[harmonic transition-state theory on RPBE//rev-vdW-DF2] reaction AlH(Me-amd)* → Al(Me-amd)* + H* on Al/Ir-terminated IrAl(110), Me-amd: N,N'-dimethylacetamidinate (remark: a bond is so stretched that an adsorbate may be little more than its pieces): log₁₀ of the forward rate constant k_f (s⁻¹) at 200 °C = 11.7, log₁₀ of the forward rate constant k_f (s⁻¹) at 300 °C = 12.0, log₁₀ of the forward rate constant k_f (s⁻¹) at 400 °C = 12.2
[r²SCAN] amorphous InGaZnO_x (In/Ga/Zn molar ratio 1/3/2), O atom (bonded to 1 In and 2 Ga; 3.08 Å from the defect) at interstitial H (charge -1; as H on metal; nearest metals In at 1.8 Å, Ga at 2.7 Å, Ga at 2.7 Å, Zn at 2.8 Å and Zn at 2.9 Å) (remark: such values missed their lab check; a learned potential made the glass; usually not the lowest form at this charge): nuclear quadrupole coupling constant C_Q of ¹⁷O = 4.97 MHz, quadrupolar asymmetry parameter η_Q = 0.30
[rev-vdW-DF2//r2SCAN+rVV10] a-SiO2 slab with 4.1 surface OH per nm², reaction O-[C3H9Si]* + InMe3 → O-InMe2* + [C3H9Si]Me (InMe3 = trimethylindium) at a full inhibitor layer of (dimethylamino)trimethylsilane (bound by SiMe3(NMe2) + H* → SiC3H9* + C2H7N; 2.8 per nm²), 1.45 nm² surface unit cell (remark: not checked against measurements; one patch of a glass that a learned potential made; the slab has a lower form): ΔE‡ relative to the separated reactants = 1.69 eV, ΔE‡ (from the adsorbed state) = 2.12 eV, final-state energy with products adsorbed, relative to reactants at infinite separation = -0.24 eV, reaction energy including product desorption, relative to the separated reactants = -0.16 eV
[ωB97X-D3(BJ)] gaseous Rh(acac)(C4H6), name: (acetylacetonato)(butadiene)rhodium: zero-point energy correction = 5.538 eV
[r²SCAN] amorphous InGaZnO4 of low density (5.53 g/cm³), Ga atom (bonded to 4 O; 3.81 Å from the defect) at interstitial H (charge +1; as a hydroxyl; nearest metals Zn at 2.5 Å, Ga at 2.5 Å, Zn at 2.5 Å, Ga at 2.7 Å and Zn at 3.0 Å) (remark: not checked against measurements; a learned potential made the glass; without the cell's charged background, about 0.2 eV higher per unit of positive charge; with the core hole its sign may differ): initial-state ΔBE(Ga 1s) vs. the Ga mean in the defect-free film = 0.21 eV, change in the atom's initial-state Ga 1s binding energy on introducing the defect = 0.05 eV
[r2SCAN+rVV10] W(110) with 0.9 O per nm² on its terrace, etch step *W + *O → WO(g) (the W is an adatom, and takes O from the terrace), 1.13 nm² cell: q_TS(O) of the reacting atom (Bader) = -1.18 e
[r2SCAN+rVV10] planar-constrained hexagonal h-AlN doped with Si on 18.8% of cation sites and charge-balanced by 6.25% cation vacancies, zero pressure, one Al36Si9N48 SQS (remark: the same calculation in HSE06 missed its lab check): computed band gap (counting any defect levels) = 3.55 eV
[GGA-PBEsol] Cu4Y3Ge4 [Immm], r2SCAN-optimized geometry with lattice parameters a < b < c: average Fermi velocity = 6.05 ×10⁵ m/s
[LAK on r2SCAN geometries] amorphous InGaZnO_x (In/Ga/Zn molar ratio 4/1/1), H atom (of a hydroxyl; nearest O at 0.973 and 2.50 Å; its O has In at 2.12 Å (which has 6 O), Zn at 2.13 Å (5 O), In at 2.31 Å (6 O)) at interstitial H (charge -1; as a hydroxyl; nearest metals In at 2.5 Å, Zn at 2.6 Å, In at 2.7 Å, In at 2.7 Å and In at 3.0 Å) (remark: such values missed their lab check, which had only other elements; a learned potential made the glass; it may ionize in a larger cell; metals trap two of the electrons, and in HSE06 such forms are almost never as stable as charge +1): ²H quadrupole coupling C_Q (eQV_zz/h) = 0.275 MHz, quadrupolar asymmetry parameter η_Q = 0.05
[scalar-relativistic r2SCAN] single gas-phase pair of neutral Ti and Ge atoms, lowest-lying state found, rV(r)/(Z_1Z_2) in atomic units (remark: not checked against measurements): screening function at r = 0.6 Å = 0.0390, screening function at r = 0.7 Å = 0.0270, screening function at r = 0.8 Å = 0.0195
[rev-vdW-DF2] one Al dopant at a first-layer Ir lattice site of the Ir(111) slab (remark: this method missed its lab check on pure metals): formation energy of substitutional Al on the Ir site (referenced to the elemental solids) = -1.82 eV, ΔE_seg (this site minus the equivalent site at 4.4 Å depth) = -0.54 eV
[CCSD(T)//ωB97X-D3(BJ)] the gas-phase dissociative electron attachment e⁻ + BCl2(NEtMe) → BCl(NEtMe)⁻ + Cl (remark: not checked against measurements): thermochemical reaction threshold ΔE(0 K) = 4.51 eV
[ωB97M(2)//PBE0-D3(BJ)] gas-phase reaction SbH2Br → SbH2 + Br: BDE at 298 K = 265.1 kJ mol⁻¹
[HISS] monoclinic HfO2 [P21/c], cobalt interstitial defect, total magnetic moment 1 μB for q = -2 and 0 μB for q = -3 (remark: one charge is never the lowest (negative U); may be a broken-symmetry spin state): generalized coordinate change ΔQ, charge states -2/-3 = 2.91 amu^½ Å, largest atom displacement on changing charge state, -2/-3 = 0.15 angstrom
[LAK on r2SCAN geometries] amorphous In-Ga-O with In:Ga = 1:5, O atom (neighbours Ga at 1.86 Å (which has 5 O), Ga at 1.93 Å (4 O), In at 2.07 Å (6 O); 3.8 Å from the defect) at an O vacancy holding two H (charge 0; as two H on metals; the missing O was bonded to 3 Ga; nearest metals Ga at 2.0 Å, Ga at 2.0 Å, Ga at 2.5 Å, Ga at 3.2 Å and Ga at 3.6 Å) (remark: such values missed their lab check; a learned potential made the glass): nuclear quadrupole coupling constant C_Q of ¹⁷O = 4.40 MHz, quadrupolar asymmetry parameter η_Q = 0.32
[RPBE//rev-vdW-DF2] the reaction CH2CCH* → CH2C* + CH* on Cu(111): barrier height from the adsorbed reactant to the transition state = 1.66 eV
[HSE06 ΔSCF] a-Al2O3/a-SiO2 stack, Al atom (bonded to 3 O at 1.73 to 1.88 Å; 1.6 Å from the defect's centre; 1.1 Å into the amorphous Al2O3 from the interface) at an O vacancy (charge 0; 1.2 Å into the amorphous Al2O3 from the interface) in a stack (remark: atoms' shifts narrowly missed their lab check; one small model of the interface; the frozen core made Al's shifts 12% off in test molecules): Al 2p core-level shift relative to the same atom in the defect-free structure = -1.21 eV
[DD-PBE0 on HSE06 geometries] diamond cubic Si [Fd-3m], B on Si's site next to a vacancy of Si, charge 0, spin 1/2, about Cs symmetry, nucleus: Si with 4 Si at 2.34 to 2.38 Å, 5.94 Å from the atom with the most spin, mean of 2 alike (remark: the isotropic part lacks core polarization): Si-29 contact hyperfine constant = -18.0 MHz, axial component b of the ²⁹Si hyperfine tensor (A∥ = a + 2b) = -3.45 MHz
[ωB97X-D3(BJ)] gas-phase reaction Ru(C2H5)Cp(CO)2 + Si(O)(OSiH3)3 → Ru(CH3CH)Cp(CO)2 + Si(OH)(OSiH3)3, second reactant: a molecular model of a non-bridging oxygen, which is an Si-O radical; surface modeled: silica: q_Hirshfeld(Ru) in product 1 = 0.33 e, length of the newly formed O–H bond in the second product = 0.96 angstrom, Mayer's bond order for the new oxygen-hydrogen bond in the second-listed product = 0.93, net charge on the second product's reaction-site oxygen from Hirshfeld population analysis = -0.31 e
[rev-vdW-DF2//r2SCAN+rVV10] H2 on fluorinated cubic bixbyite In2O3(111) at 10.1 F nm⁻², 0.56 intact molecules per nm² (remark: not checked against measurements; one of several forms of this termination): energy of adsorption, negative when adsorption is favorable = -0.12 eV
[r2SCAN + T-matrix and Boltzmann transport] α-Ge, silicon interstitial defect, defect charge +2, carrier-phonon scattering not included (remark: this method missed its lab check on dopants that give free carriers): κ_ph (T = 300 K, n_def = 1 × 10¹⁷ cm⁻³) = 60.3 W m-1 K-1, lattice thermal conductivity (LTC) with 1 × 10^18 defects/cm^3 at T = 300 K = 59.8 W m-1 K-1, phononic thermal conductivity at 300 K with 1 × 10¹⁹ defects per cubic centimetre = 55.9 W m-1 K-1, κ_L at 300 K with 1 × 10²⁰ defects/cm³ = 41.2 W m-1 K-1, phonon thermal conductivity at 300 K and a defect density of 1 × 10²¹ cm⁻³ = 22.6 W m-1 K-1
[ωB97M-V//PBE0-D3(BJ)] gaseous Fe(hfac)3, hfac: hexafluoroacetylacetonato (remark: a ground state's spin is unsure): spin multiplicity of the ground state = 6
[transition-state theory on optB88-vdW//r2SCAN+rVV10] clean TiN(100) surface, reaction MoCl5 → MoCl4* + Cl* at a full inhibitor layer of trimethoxy(phenyl)silane (bound by SiPh(OMe)3 → SiC8H11O2* + CH3O*; 1.1 per nm²), less one molecule per cell,, surface cell area 1.78 nm², p = 10 Pa (remark: not checked against measurements; the product can fall back, so it assumes a further step that takes 1 s; with estimated vibrations): log10 of the net rate per site in s⁻¹ at 250 °C, for this reaction in the absence of competing ones = 2.5, log10 of the net rate per site in s⁻¹ at 400 °C, for this reaction in the absence of competing ones = 2.0, log10 of the net rate per site in s⁻¹ at 550 °C, for this reaction in the absence of competing ones = 1.8
[rev-vdW-DF2] Ru(0001) (clean surface), ordered monolayer of the thiol C11H24S (R-SH → RS* + ½ H2, R = undecyl) (remark: this kind of calculation missed its lab check): packing density with the lowest energy per molecule among 3.97, 4.54 and 5.29 = 3.97 molecules/nm²